GGA-PBEsol run on orthorhombic Mo2NiRh (Cmmm) finished: resistivity ρ at 300 K = 16.0 μΩ cm
r2SCAN meta-GGA run on B2 CoHf (Pm-3m) finished: electronic density of states near the Fermi level (within about 0.4 eV) = 0.431 states/eV per atom, spin polarization near the Fermi level = 64.66 %, maximum phonon frequency at Γ (simulation cell) = 187.9 cm-1, largest on-site spin moment = 1.413 Bohr magnetons
CHGNet 0.3.0 (machine-learned potential) run on monoclinic ordered LaAl0.25Ga0.75 (Cm), (001) plane strained biaxially by +2% (remark: doubtful: it relaxed to a cell whose proportions differ from the given one's by over 8%) finished: strain-induced change in total energy = 2.635 meV per atom, average in-plane stress (σxx + σyy)/2 (tensile > 0) = 0.754 GPa
MACE-MPA-0 (machine-learned potential) run on tetragonal Ag2ScBSe4 (I-4) (remark: without LO-TO splitting) finished: maximum zone-center phonon frequency (no LO-TO splitting) = 481 cm-1